Crystal	Space group	Theory	Remark	Highest-frequency Γ mode without LO–TO splitting [cm^-1]
Zr₂S₂SeTe	P3m1	r2SCAN+rVV10	without LO-TO splitting	319